At the r²SCAN level, Zn2Al2S5 (#5) (temperature: 300) shows a κL along the highest-κ direction at 300 K (r2SCAN, BTE) of 10.14 W m⁻¹ K⁻¹, an average lattice thermal conductivity κL at 300 K without isotope scattering (Boltzmann transport equation, r2SCAN) of 9.08 W m⁻¹ K⁻¹, a 4-phonon to total scattering rate ratio for heat-carrying modes (phonon BTE, r2SCAN, 300 K) of 6.3 %, a thermal-conductivity-weighted median phonon mean free path at 300 K from r2SCAN BTE calculations of 209.2 nm, an a-axis lattice thermal conductivity at 300 K (r2SCAN, phonon BTE) of 10.14 W m⁻¹ K⁻¹ and a b-axis lattice thermal conductivity at 300 K from the Boltzmann transport equation with r2SCAN of 8.01 W m⁻¹ K⁻¹.
At the r2SCAN+rVV10 level, zinc-blende GeSi (F-43m) shows a κL along the highest-κ direction at 300 K (r2SCAN, BTE) of 136.73 W m⁻¹ K⁻¹.